Relaxed structures from a DFT study of Ta substituting for Sc at the Σ5 (310)[001] symmetric tilt grain boundary in L12 Al3Sc

They can include metastable forms and reference structures, such as a clean host or a free molecule. Learned potentials proposed many of the starting structures, and made any amorphous part.

A periodic cell (Al132Sc43Ta), relaxed in r2SCAN with the first 24 atoms held:
176
Lattice="8.1732 0 0 4.0866 12.923 0 0 0 29.1493" pbc="T T T"
Al 3.065 8.679 0.652
Al 7.152 8.679 0.652
Al 3.065 2.18 0.864
Al 7.152 2.18 0.864
Al 1.022 0.281 1.239
Al 5.108 0.281 1.239
Al 5.108 6.674 1.205
Al 9.195 6.674 1.205
Al 3.065 4.714 1.862
Al 7.152 4.714 1.862
Sc 7.152 11.267 1.947
Sc 11.238 11.267 1.947
Al 3.065 8.885 27.265
Al 7.152 8.885 27.265
Al 3.065 2.257 27.366
Al 7.152 2.257 27.366
Sc 5.108 10.694 28.375
Sc 9.195 10.694 28.375
Al 7.152 12.734 28.604
Al 11.238 12.734 28.604
Sc 5.108 3.984 28.725
Sc 9.195 3.984 28.725
Al 3.065 6.12 28.768
Al 7.152 6.12 28.768
Al 5.108 9.314 2.434
Al 9.194 9.314 2.433
Al 1.022 2.923 2.506
Al 5.109 2.922 2.507
Sc 3.065 7.362 3.217
Sc 7.151 7.363 3.219
Al 3.066 0.926 3.257
Al 7.151 0.927 3.258
Al 5.108 5.436 3.855
Al 9.194 5.436 3.854
Al 5.106 11.915 3.853
Al 9.196 11.915 3.853
Sc 3.065 3.527 4.542
Sc 7.152 3.529 4.543
Al 7.15 9.955 4.495
Al 11.237 9.956 4.491
Al 5.108 8.025 5.149
Al 9.194 8.025 5.149
Al 1.02 1.574 5.156
Al 5.109 1.573 5.156
Al 3.063 6.095 5.817
Al 7.149 6.097 5.817
Sc 7.15 12.553 5.794
Sc 11.237 12.551 5.799
Al 5.109 10.608 6.442
Al 9.191 10.608 6.442
Al 5.105 4.165 6.475
Al 9.196 4.164 6.475
Al 3.064 2.216 7.117
Al 7.15 2.217 7.112
Sc 3.063 8.668 7.103
Sc 7.15 8.671 7.125
Al 1.022 0.277 7.735
Al 5.103 0.277 7.734
Al 5.107 6.74 7.752
Al 9.192 6.74 7.752
Sc 3.062 4.815 8.43
Sc 7.148 4.807 8.425
Al 11.236 11.248 8.38
Al 7.149 11.255 8.37
Al 1.02 2.86 9.065
Al 5.103 2.86 9.064
Al 5.087 9.311 9.054
Al 9.211 9.311 9.054
Sc 3.063 0.887 9.683
Sc 7.149 0.903 9.663
Al 7.149 7.375 9.735
Al 3.062 7.414 9.76
Al 5.091 11.895 10.302
Al 9.207 11.894 10.302
Al 5.103 5.487 10.358
Al 9.192 5.487 10.359
Sc 7.149 9.959 10.909
Ta 11.235 10.004 10.865
Al 3.062 3.446 11.008
Al 7.149 3.455 11.007
Al 1.015 1.524 11.643
Al 5.11 1.523 11.644
Al 5.055 8.114 11.759
Al 9.244 8.114 11.761
Sc 7.148 6.061 12.339
Al 7.149 12.459 12.324
Al 11.235 12.478 12.28
Sc 3.063 6.018 12.357
Al 5.111 4.05 12.684
Al 9.185 4.051 12.685
Al 5.067 10.645 12.76
Al 9.232 10.645 12.76
Sc 3.061 2.211 13.772
Sc 7.148 2.234 13.787
Al 1.003 0.172 14.005
Al 5.121 0.171 14.005
Sc 3.061 8.926 14.13
Sc 7.149 8.957 14.13
Al 5.102 6.804 14.178
Al 9.199 6.802 14.177
Al 5.1 4.237 15.221
Al 9.203 4.236 15.222
Al 5.087 10.726 15.42
Al 9.21 10.727 15.42
Al 3.064 6.245 15.775
Al 7.151 6.242 15.76
Al 7.151 12.61 15.779
Al 11.237 12.634 15.811
Al 5.108 8.2 16.428
Al 9.194 8.2 16.427
Sc 1.026 1.642 16.505
Sc 5.103 1.643 16.505
Al 3.064 3.6 17.003
Al 7.151 3.599 16.992
Al 7.15 9.995 17.061
Al 11.236 9.993 17.074
Sc 5.111 5.555 17.785
Sc 9.191 5.555 17.785
Al 5.11 11.988 17.818
Al 9.192 11.988 17.818
Al 3.065 1.005 18.415
Al 7.152 1.005 18.413
Al 3.065 7.481 18.421
Al 7.151 7.484 18.419
Al 1.02 2.962 19.054
Al 5.111 2.963 19.054
Sc 5.108 9.395 19.106
Sc 9.193 9.395 19.105
Al 3.064 4.898 19.715
Al 7.15 4.899 19.716
Al 7.151 11.347 19.721
Al 11.237 11.348 19.719
Sc 1.022 0.368 20.353
Sc 5.109 0.368 20.353
Al 5.108 6.831 20.384
Al 9.195 6.831 20.384
Al 3.064 2.316 21
Al 7.15 2.315 21.003
Al 3.065 8.764 21.04
Al 7.151 8.764 21.04
Sc 5.109 4.259 21.676
Sc 9.194 4.258 21.675
Al 5.108 10.71 21.678
Al 9.195 10.71 21.678
Al 3.065 6.194 22.313
Al 7.152 6.194 22.314
Al 7.152 12.646 22.301
Al 11.239 12.647 22.301
Al 1.023 1.671 22.938
Al 5.107 1.671 22.938
Sc 5.109 8.131 22.993
Sc 9.196 8.131 22.993
Al 3.065 3.623 23.613
Al 7.152 3.622 23.613
Al 7.152 10.071 23.639
Al 11.239 10.071 23.638
Sc 5.109 12.025 24.245
Sc 9.195 12.025 24.245
Al 5.109 5.559 24.313
Al 9.194 5.558 24.314
Al 3.066 1.019 24.874
Al 7.152 1.019 24.875
Al 3.066 7.454 24.937
Al 7.153 7.453 24.937
Sc 1.022 2.96 25.482
Sc 5.108 2.96 25.482
Al 5.108 9.481 25.588
Al 9.195 9.481 25.588
Al 7.151 11.4 26.224
Al 11.238 11.399 26.224
Al 3.065 4.857 26.338
Al 7.152 4.858 26.338
Al 1.022 0.442 26.894
Al 5.108 0.442 26.894
Sc 5.108 6.897 26.94
Sc 9.195 6.896 26.939

A periodic cell (Al132Sc43Ta), relaxed in r2SCAN with the first 24 atoms held:
176
Lattice="8.1732 0 0 4.0866 12.923 0 0 0 29.1493" pbc="T T T"
Al 3.065 8.679 0.652
Al 7.152 8.679 0.652
Al 3.065 2.18 0.864
Al 7.152 2.18 0.864
Al 1.022 0.281 1.239
Al 5.108 0.281 1.239
Al 5.108 6.674 1.205
Al 9.195 6.674 1.205
Al 3.065 4.714 1.862
Al 7.152 4.714 1.862
Sc 7.152 11.267 1.947
Sc 11.238 11.267 1.947
Al 3.065 8.885 27.265
Al 7.152 8.885 27.265
Al 3.065 2.257 27.366
Al 7.152 2.257 27.366
Sc 5.108 10.694 28.375
Sc 9.195 10.694 28.375
Al 7.152 12.734 28.604
Al 11.238 12.734 28.604
Sc 5.108 3.984 28.725
Sc 9.195 3.984 28.725
Al 3.065 6.12 28.768
Al 7.152 6.12 28.768
Al 5.108 9.314 2.434
Al 9.195 9.314 2.435
Al 1.022 2.921 2.508
Al 5.109 2.921 2.507
Sc 3.065 7.362 3.22
Sc 7.152 7.362 3.22
Al 3.065 0.923 3.26
Al 7.152 0.923 3.26
Al 5.108 5.433 3.856
Al 9.194 5.434 3.857
Al 5.107 11.912 3.857
Al 9.194 11.913 3.857
Sc 3.065 3.522 4.543
Sc 7.152 3.522 4.544
Al 7.15 9.955 4.496
Al 11.237 9.956 4.496
Al 1.022 1.57 5.163
Al 5.108 1.569 5.164
Al 5.107 8.022 5.154
Al 9.194 8.022 5.154
Al 3.063 6.089 5.82
Al 7.15 6.088 5.82
Sc 7.15 12.55 5.802
Sc 11.237 12.55 5.801
Al 5.107 10.606 6.448
Al 9.194 10.606 6.449
Al 5.107 4.157 6.477
Al 9.194 4.156 6.478
Al 3.064 2.208 7.122
Al 7.15 2.208 7.122
Sc 3.064 8.668 7.117
Sc 7.149 8.668 7.117
Al 5.106 6.73 7.749
Al 9.193 6.73 7.749
Al 1.02 0.275 7.754
Al 5.106 0.276 7.751
Sc 3.062 4.79 8.429
Sc 7.149 4.791 8.429
Al 7.15 11.255 8.391
Al 11.235 11.254 8.391
Al 5.105 2.85 9.082
Al 1.019 2.851 9.081
Al 5.106 9.304 9.061
Al 9.192 9.301 9.061
Sc 3.062 0.899 9.703
Sc 7.15 0.899 9.703
Al 3.064 7.37 9.745
Al 7.148 7.37 9.745
Al 5.106 11.909 10.335
Al 9.192 11.907 10.325
Al 5.104 5.469 10.361
Al 9.191 5.47 10.361
Sc 7.151 9.968 10.939
Sc 11.234 9.968 10.939
Al 3.06 3.445 11.024
Al 7.151 3.445 11.024
Al 1.02 1.53 11.687
Al 5.107 1.518 11.686
Al 5.106 8.061 11.769
Al 9.192 8.063 11.774
Sc 7.145 6.026 12.349
Sc 3.066 6.025 12.35
Al 7.143 12.489 12.372
Al 11.243 12.489 12.371
Al 5.105 4.041 12.693
Al 9.192 4.061 12.7
Al 5.106 10.659 12.819
Al 9.193 10.676 12.825
Sc 3.051 2.242 13.831
Sc 7.162 2.243 13.832
Al 1.02 0.23 14.115
Al 5.107 0.194 14.083
Sc 3.062 8.875 14.146
Sc 7.15 8.877 14.148
Al 5.107 6.744 14.198
Al 9.193 6.742 14.18
Al 9.196 4.135 15.242
Al 5.109 4.198 15.232
Al 5.104 10.677 15.435
Al 9.192 10.694 15.452
Al 3.056 6.193 15.776
Al 7.16 6.193 15.777
Al 7.118 12.709 15.852
Al 11.274 12.709 15.854
Al 5.107 8.159 16.436
Al 9.195 8.161 16.424
Sc 5.11 1.662 16.544
Ta 1.025 1.671 16.613
Al 3.044 3.569 16.998
Al 7.174 3.568 17
Al 7.144 10.001 17.049
Al 11.242 10.003 17.05
Sc 5.108 5.519 17.789
Sc 9.195 5.538 17.789
Al 5.109 12.036 17.783
Al 9.197 12.009 17.793
Al 3.047 1.024 18.413
Al 7.172 1.023 18.412
Al 3.068 7.477 18.411
Al 7.148 7.477 18.411
Al 1.023 2.961 19.069
Al 5.111 2.965 19.073
Sc 5.108 9.41 19.08
Sc 9.194 9.408 19.078
Al 3.065 4.9 19.721
Al 7.151 4.899 19.721
Al 7.15 11.356 19.699
Al 11.239 11.356 19.699
Sc 5.109 0.373 20.334
Sc 1.024 0.37 20.355
Al 5.109 6.836 20.374
Al 9.195 6.838 20.378
Al 3.067 2.32 21.009
Al 7.15 2.32 21.009
Al 3.066 8.769 21.024
Al 7.15 8.77 21.024
Sc 5.109 4.264 21.675
Sc 9.195 4.26 21.671
Al 5.108 10.712 21.669
Al 9.195 10.716 21.666
Al 3.063 6.2 22.309
Al 7.153 6.2 22.308
Al 7.152 12.648 22.298
Al 11.24 12.648 22.297
Al 1.022 1.671 22.939
Al 5.108 1.671 22.934
Sc 5.109 8.134 22.985
Sc 9.196 8.137 22.985
Al 3.064 3.625 23.612
Al 7.154 3.626 23.612
Al 7.152 10.074 23.629
Al 11.24 10.074 23.629
Sc 5.109 12.024 24.242
Sc 9.196 12.025 24.239
Al 5.108 5.562 24.311
Al 9.196 5.562 24.31
Al 3.066 1.02 24.872
Al 7.153 1.02 24.871
Al 3.067 7.457 24.932
Al 7.153 7.457 24.932
Sc 1.022 2.962 25.481
Sc 5.109 2.962 25.48
Al 5.108 9.482 25.585
Al 9.195 9.482 25.584
Al 7.151 11.4 26.221
Al 11.238 11.4 26.221
Al 3.065 4.859 26.336
Al 7.152 4.859 26.337
Al 1.022 0.443 26.892
Al 5.108 0.443 26.89
Sc 5.108 6.897 26.937
Sc 9.195 6.897 26.936

A periodic cell (Al132Sc43Ta), relaxed in r2SCAN with the first 24 atoms held:
176
Lattice="8.1732 0 0 4.0866 12.923 0 0 0 29.1493" pbc="T T T"
Al 3.065 8.679 0.652
Al 7.152 8.679 0.652
Al 3.065 2.18 0.864
Al 7.152 2.18 0.864
Al 1.022 0.281 1.239
Al 5.108 0.281 1.239
Al 5.108 6.674 1.205
Al 9.195 6.674 1.205
Al 3.065 4.714 1.862
Al 7.152 4.714 1.862
Sc 7.152 11.267 1.947
Sc 11.238 11.267 1.947
Al 3.065 8.885 27.265
Al 7.152 8.885 27.265
Al 3.065 2.257 27.366
Al 7.152 2.257 27.366
Sc 5.108 10.694 28.375
Sc 9.195 10.694 28.375
Al 7.152 12.734 28.604
Al 11.238 12.734 28.604
Sc 5.108 3.984 28.725
Sc 9.195 3.984 28.725
Al 3.065 6.12 28.768
Al 7.152 6.12 28.768
Al 5.108 9.313 2.434
Al 9.194 9.313 2.434
Al 1.022 2.921 2.507
Al 5.108 2.92 2.508
Sc 3.065 7.36 3.22
Sc 7.152 7.36 3.22
Al 3.066 0.924 3.259
Al 7.152 0.924 3.26
Al 5.107 5.433 3.857
Al 9.194 5.433 3.858
Al 5.107 11.912 3.855
Al 9.194 11.912 3.855
Sc 3.065 3.523 4.544
Sc 7.152 3.523 4.544
Al 7.151 9.954 4.494
Al 11.236 9.954 4.494
Al 1.021 1.57 5.16
Al 5.108 1.57 5.16
Al 5.107 8.02 5.154
Al 9.194 8.019 5.153
Al 3.063 6.087 5.822
Al 7.15 6.087 5.822
Sc 7.15 12.55 5.796
Sc 11.237 12.55 5.796
Al 5.107 10.604 6.444
Al 9.194 10.604 6.443
Al 5.107 4.157 6.48
Al 9.194 4.158 6.479
Al 3.064 2.21 7.12
Al 7.15 2.21 7.12
Sc 3.063 8.663 7.116
Sc 7.149 8.663 7.117
Al 1.02 0.275 7.745
Al 5.106 0.275 7.745
Al 5.106 6.728 7.754
Al 9.193 6.728 7.753
Sc 3.062 4.791 8.434
Sc 7.149 4.791 8.434
Al 7.148 11.254 8.379
Al 11.237 11.253 8.379
Al 9.192 9.305 9.049
Al 1.018 2.852 9.08
Al 5.105 2.851 9.081
Al 5.106 9.3 9.053
Sc 3.061 0.899 9.691
Sc 7.15 0.899 9.691
Al 3.063 7.367 9.754
Al 7.148 7.367 9.754
Al 5.105 11.905 10.317
Al 9.192 11.906 10.316
Al 5.104 5.467 10.377
Al 9.191 5.471 10.375
Sc 7.149 9.967 10.921
Sc 11.235 9.967 10.921
Al 3.063 3.444 11.033
Al 7.147 3.444 11.033
Al 1.019 1.524 11.674
Al 5.106 1.524 11.67
Al 5.106 8.064 11.774
Al 9.192 8.069 11.763
Al 7.149 12.482 12.341
Al 11.236 12.481 12.341
Sc 3.062 6.025 12.379
Sc 7.149 6.026 12.379
Al 5.105 4.04 12.706
Al 9.191 4.048 12.714
Al 5.106 10.664 12.813
Al 9.192 10.665 12.805
Sc 3.056 2.245 13.824
Sc 7.154 2.244 13.822
Al 1.019 0.184 14.051
Al 5.105 0.195 14.055
Al 5.107 6.804 14.194
Al 9.193 6.837 14.15
Sc 3.063 8.918 14.175
Sc 7.151 8.918 14.175
Al 5.109 4.275 15.244
Al 9.197 4.281 15.261
Al 9.191 10.734 15.444
Al 5.105 10.716 15.466
Al 3.028 6.256 15.803
Al 7.189 6.257 15.803
Al 7.154 12.662 15.832
Al 11.235 12.663 15.831
Al 5.109 8.175 16.446
Sc 1.022 1.677 16.524
Sc 5.109 1.692 16.534
Al 9.195 8.143 16.454
Al 3.046 3.644 17.019
Al 7.171 3.644 17.018
Al 7.165 9.984 17.073
Al 11.222 9.985 17.073
Ta 9.196 5.529 17.842
Sc 5.109 5.563 17.803
Al 5.109 12.009 17.825
Al 9.196 12.012 17.822
Al 3.067 1.027 18.425
Al 7.152 1.026 18.425
Al 3.036 7.465 18.405
Al 7.181 7.465 18.406
Al 1.024 2.994 19.062
Al 5.11 2.976 19.07
Sc 5.108 9.387 19.092
Sc 9.194 9.405 19.107
Al 3.048 4.908 19.707
Al 7.169 4.908 19.706
Al 7.15 11.357 19.717
Al 11.24 11.357 19.717
Sc 1.023 0.386 20.354
Sc 5.11 0.382 20.358
Al 5.109 6.835 20.382
Al 9.196 6.825 20.365
Al 3.066 2.327 21.006
Al 7.151 2.327 21.006
Al 3.064 8.763 21.031
Al 7.152 8.764 21.032
Sc 5.109 4.27 21.665
Sc 9.196 4.267 21.683
Al 5.109 10.715 21.671
Al 9.195 10.714 21.675
Al 3.067 6.202 22.308
Al 7.151 6.202 22.308
Al 7.151 12.651 22.301
Al 11.241 12.651 22.3
Al 1.022 1.678 22.942
Al 5.109 1.681 22.94
Sc 5.109 8.132 22.981
Sc 9.196 8.131 22.98
Al 3.066 3.628 23.614
Al 7.152 3.627 23.614
Al 7.154 10.073 23.633
Al 11.238 10.073 23.633
Sc 5.109 12.028 24.243
Sc 9.196 12.028 24.24
Al 5.108 5.561 24.309
Al 9.195 5.562 24.312
Al 3.066 1.022 24.873
Al 7.152 1.023 24.873
Al 3.066 7.458 24.933
Al 7.154 7.459 24.933
Sc 1.022 2.964 25.484
Sc 5.108 2.965 25.483
Al 5.108 9.482 25.584
Al 9.195 9.482 25.585
Al 7.151 11.399 26.222
Al 11.237 11.399 26.222
Al 3.065 4.86 26.337
Al 7.153 4.86 26.337
Al 1.022 0.443 26.893
Al 5.108 0.444 26.892
Sc 5.108 6.898 26.938
Sc 9.195 6.896 26.936

A periodic cell (Al132Sc43Ta), relaxed in r2SCAN with the first 24 atoms held:
176
Lattice="8.1732 0 0 4.0866 12.923 0 0 0 29.1493" pbc="T T T"
Al 3.065 8.679 0.652
Al 7.152 8.679 0.652
Al 3.065 2.18 0.864
Al 7.152 2.18 0.864
Al 1.022 0.281 1.239
Al 5.108 0.281 1.239
Al 5.108 6.674 1.205
Al 9.195 6.674 1.205
Al 3.065 4.714 1.862
Al 7.152 4.714 1.862
Sc 7.152 11.267 1.947
Sc 11.238 11.267 1.947
Al 3.065 8.885 27.265
Al 7.152 8.885 27.265
Al 3.065 2.257 27.366
Al 7.152 2.257 27.366
Sc 5.108 10.694 28.375
Sc 9.195 10.694 28.375
Al 7.152 12.734 28.604
Al 11.238 12.734 28.604
Sc 5.108 3.984 28.725
Sc 9.195 3.984 28.725
Al 3.065 6.12 28.768
Al 7.152 6.12 28.768
Al 5.108 9.317 2.434
Al 9.195 9.317 2.433
Al 1.022 2.925 2.505
Al 5.108 2.925 2.506
Sc 3.065 7.367 3.218
Sc 7.151 7.367 3.219
Al 3.065 0.929 3.257
Al 7.152 0.928 3.258
Al 5.107 5.44 3.854
Al 9.194 5.439 3.853
Al 5.107 11.92 3.853
Al 9.194 11.919 3.854
Sc 3.065 3.53 4.54
Sc 7.151 3.531 4.541
Al 7.15 9.965 4.491
Al 11.237 9.964 4.493
Al 5.106 8.032 5.148
Al 9.196 8.033 5.148
Al 1.022 1.581 5.157
Al 5.107 1.581 5.157
Al 3.063 6.098 5.812
Al 7.149 6.098 5.817
Sc 7.149 12.563 5.794
Sc 11.236 12.566 5.796
Al 5.105 10.621 6.441
Al 9.195 10.621 6.441
Al 5.107 4.17 6.47
Al 9.193 4.171 6.47
Al 3.063 2.227 7.114
Al 7.149 2.229 7.119
Sc 3.063 8.677 7.114
Sc 7.15 8.683 7.104
Al 1.02 0.295 7.745
Al 5.105 0.295 7.745
Al 5.11 6.748 7.74
Al 9.188 6.748 7.741
Sc 3.062 4.809 8.416
Sc 7.148 4.812 8.433
Al 7.149 11.274 8.38
Al 11.235 11.277 8.374
Al 5.109 9.319 9.041
Al 9.189 9.319 9.041
Al 1.013 2.877 9.078
Al 5.109 2.877 9.078
Sc 3.062 0.937 9.69
Sc 7.148 0.934 9.696
Al 3.062 7.388 9.726
Al 7.149 7.391 9.718
Al 5.108 11.931 10.314
Al 9.189 11.931 10.314
Al 5.096 5.5 10.35
Al 9.199 5.5 10.35
Sc 7.149 9.965 10.919
Sc 11.235 9.987 10.901
Al 3.061 3.5 11.023
Al 7.148 3.49 11.043
Al 1.024 1.582 11.67
Al 5.1 1.583 11.67
Al 5.077 8.071 11.766
Al 9.221 8.071 11.765
Ta 3.062 6.084 12.183
Sc 7.149 6.075 12.329
Al 7.148 12.498 12.321
Al 11.235 12.507 12.323
Al 5.053 4.147 12.728
Al 9.242 4.146 12.728
Al 5.098 10.677 12.793
Al 9.199 10.678 12.794
Sc 3.061 2.254 13.813
Sc 7.148 2.273 13.8
Al 1.016 0.198 14.033
Al 5.107 0.198 14.032
Al 5.033 6.714 14.11
Al 9.266 6.714 14.111
Sc 3.063 8.889 14.12
Sc 7.149 8.875 14.131
Al 5.157 4.183 15.285
Al 9.146 4.183 15.284
Al 5.103 10.711 15.431
Al 9.194 10.712 15.43
Al 7.151 6.236 15.726
Al 3.065 6.213 15.813
Al 7.15 12.62 15.812
Al 11.237 12.63 15.816
Al 5.103 8.153 16.382
Al 9.199 8.154 16.382
Sc 1.023 1.621 16.538
Sc 5.107 1.621 16.538
Al 3.065 3.575 17.014
Al 7.151 3.576 17.037
Al 7.149 9.966 17.054
Al 11.236 9.968 17.057
Sc 5.106 5.537 17.793
Sc 9.197 5.537 17.792
Al 5.109 11.968 17.825
Al 9.193 11.968 17.824
Al 3.065 0.981 18.432
Al 7.152 0.986 18.43
Al 3.065 7.461 18.425
Al 7.151 7.458 18.403
Al 1.029 2.944 19.076
Al 5.103 2.944 19.076
Sc 5.11 9.372 19.089
Sc 9.191 9.373 19.089
Al 3.065 4.884 19.725
Al 7.151 4.885 19.72
Al 7.15 11.326 19.721
Al 11.237 11.323 19.719
Sc 1.022 0.349 20.361
Sc 5.11 0.349 20.361
Al 5.11 6.818 20.383
Al 9.194 6.819 20.383
Al 3.065 2.299 21.016
Al 7.151 2.301 21.013
Al 3.065 8.749 21.033
Al 7.151 8.745 21.033
Sc 5.109 4.247 21.682
Sc 9.195 4.248 21.682
Al 5.109 10.692 21.675
Al 9.195 10.692 21.675
Al 3.065 6.184 22.316
Al 7.152 6.185 22.317
Al 7.152 12.632 22.304
Al 11.239 12.631 22.304
Al 1.022 1.659 22.944
Al 5.11 1.659 22.943
Sc 5.109 8.12 22.993
Sc 9.196 8.12 22.993
Al 3.066 3.614 23.616
Al 7.152 3.614 23.616
Al 7.153 10.06 23.637
Al 11.239 10.06 23.638
Sc 5.109 12.014 24.245
Sc 9.196 12.014 24.244
Al 5.109 5.551 24.316
Al 9.195 5.552 24.316
Al 3.066 1.012 24.877
Al 7.153 1.011 24.877
Al 3.067 7.448 24.937
Al 7.153 7.448 24.938
Sc 1.022 2.955 25.483
Sc 5.109 2.955 25.483
Al 5.108 9.475 25.588
Al 9.195 9.475 25.587
Al 7.151 11.396 26.224
Al 11.238 11.395 26.224
Al 3.065 4.854 26.34
Al 7.152 4.854 26.34
Al 1.022 0.439 26.894
Al 5.108 0.439 26.894
Sc 5.107 6.893 26.94
Sc 9.195 6.893 26.94

A periodic cell (Al132Sc43Ta), relaxed in r2SCAN with the first 24 atoms held:
176
Lattice="8.1732 0 0 4.0866 12.923 0 0 0 29.1493" pbc="T T T"
Al 3.065 8.679 0.652
Al 7.152 8.679 0.652
Al 3.065 2.18 0.864
Al 7.152 2.18 0.864
Al 1.022 0.281 1.239
Al 5.108 0.281 1.239
Al 5.108 6.674 1.205
Al 9.195 6.674 1.205
Al 3.065 4.714 1.862
Al 7.152 4.714 1.862
Sc 7.152 11.267 1.947
Sc 11.238 11.267 1.947
Al 3.065 8.885 27.265
Al 7.152 8.885 27.265
Al 3.065 2.257 27.366
Al 7.152 2.257 27.366
Sc 5.108 10.694 28.375
Sc 9.195 10.694 28.375
Al 7.152 12.734 28.604
Al 11.238 12.734 28.604
Sc 5.108 3.984 28.725
Sc 9.195 3.984 28.725
Al 3.065 6.12 28.768
Al 7.152 6.12 28.768
Al 5.108 9.311 2.433
Al 9.194 9.311 2.433
Al 1.022 2.918 2.506
Al 5.109 2.918 2.506
Sc 3.065 7.357 3.22
Sc 7.151 7.356 3.218
Al 3.066 0.921 3.259
Al 7.152 0.921 3.259
Al 5.108 5.428 3.855
Al 9.194 5.428 3.855
Al 5.107 11.908 3.854
Al 9.194 11.908 3.855
Sc 3.065 3.517 4.543
Sc 7.152 3.517 4.543
Al 7.15 9.948 4.493
Al 11.237 9.949 4.494
Al 1.022 1.562 5.16
Al 5.108 1.562 5.16
Al 5.108 8.013 5.151
Al 9.194 8.013 5.152
Al 3.064 6.079 5.819
Al 7.15 6.08 5.818
Sc 7.15 12.542 5.794
Sc 11.237 12.541 5.799
Al 5.109 10.594 6.444
Al 9.191 10.594 6.444
Al 5.107 4.149 6.476
Al 9.194 4.149 6.476
Al 3.063 2.196 7.122
Al 7.151 2.203 7.115
Sc 3.063 8.652 7.113
Sc 7.15 8.652 7.114
Al 1.024 0.261 7.744
Al 5.102 0.261 7.745
Al 5.107 6.718 7.753
Al 9.192 6.717 7.754
Sc 3.062 4.778 8.427
Sc 7.148 4.782 8.428
Al 7.149 11.234 8.383
Al 11.236 11.239 8.382
Al 1.02 2.84 9.077
Al 5.103 2.84 9.076
Al 5.105 9.288 9.05
Al 9.192 9.289 9.05
Sc 3.062 0.868 9.701
Sc 7.149 0.894 9.668
Al 3.062 7.349 9.747
Al 7.149 7.355 9.75
Al 5.095 11.884 10.326
Al 9.202 11.884 10.326
Al 5.103 5.459 10.37
Al 9.192 5.459 10.37
Sc 7.149 9.938 10.947
Sc 11.235 9.944 10.913
Al 3.061 3.43 11.025
Al 7.148 3.439 11.018
Al 1.015 1.508 11.661
Al 5.11 1.508 11.661
Al 5.08 8.069 11.794
Al 9.217 8.07 11.795
Al 11.235 12.514 12.292
Sc 3.062 6.025 12.376
Sc 7.148 6.034 12.38
Al 7.149 12.421 12.375
Al 5.101 4.028 12.689
Al 9.195 4.028 12.689
Al 5.007 10.602 12.821
Al 9.29 10.603 12.822
Sc 3.062 2.197 13.797
Sc 7.148 2.244 13.809
Al 1.002 0.166 14.048
Al 5.121 0.165 14.047
Sc 7.149 8.964 14.127
Al 5.079 6.872 14.171
Al 9.219 6.869 14.173
Ta 3.062 8.846 14.241
Al 5.082 4.315 15.211
Al 9.223 4.313 15.211
Al 4.994 10.693 15.403
Al 9.302 10.694 15.402
Al 3.065 6.342 15.815
Al 7.149 6.308 15.758
Al 7.151 12.639 15.811
Al 11.238 12.719 15.849
Al 5.068 8.21 16.429
Al 9.234 8.209 16.429
Sc 1.028 1.715 16.506
Sc 5.102 1.714 16.506
Al 3.065 3.651 17.011
Al 7.151 3.66 16.973
Al 7.149 10.026 17.008
Al 11.237 9.979 17.069
Sc 5.117 5.584 17.797
Sc 9.185 5.584 17.796
Al 5.108 12.02 17.779
Al 9.194 12.02 17.78
Al 3.066 1.046 18.407
Al 7.152 1.042 18.408
Al 7.151 7.511 18.43
Al 3.065 7.493 18.451
Al 1.02 2.99 19.059
Al 5.111 2.99 19.059
Sc 5.112 9.424 19.096
Sc 9.189 9.424 19.095
Al 3.064 4.921 19.723
Al 7.151 4.924 19.724
Al 7.151 11.372 19.698
Al 11.237 11.37 19.71
Sc 1.025 0.385 20.343
Sc 5.107 0.385 20.344
Al 5.111 6.856 20.388
Al 9.192 6.856 20.388
Al 3.065 2.333 21.001
Al 7.151 2.333 21.005
Al 3.065 8.783 21.035
Al 7.151 8.787 21.037
Sc 5.109 4.276 21.679
Sc 9.194 4.276 21.679
Al 5.109 10.728 21.671
Al 9.195 10.728 21.671
Al 3.064 6.212 22.315
Al 7.152 6.213 22.316
Al 7.152 12.661 22.296
Al 11.239 12.659 22.295
Al 1.024 1.682 22.936
Al 5.107 1.682 22.935
Sc 5.109 8.148 22.993
Sc 9.196 8.147 22.993
Al 3.065 3.633 23.613
Al 7.152 3.633 23.614
Al 7.153 10.084 23.636
Al 11.239 10.084 23.636
Sc 5.109 12.033 24.242
Sc 9.196 12.034 24.242
Al 5.109 5.569 24.314
Al 9.195 5.569 24.314
Al 3.066 1.026 24.871
Al 7.152 1.026 24.871
Al 3.067 7.463 24.935
Al 7.153 7.463 24.936
Sc 1.022 2.967 25.481
Sc 5.108 2.967 25.481
Al 5.108 9.489 25.588
Al 9.195 9.488 25.587
Al 7.151 11.404 26.223
Al 11.237 11.403 26.222
Al 3.066 4.862 26.338
Al 7.152 4.862 26.337
Al 1.022 0.446 26.893
Al 5.108 0.446 26.893
Sc 5.108 6.9 26.94
Sc 9.195 6.9 26.94
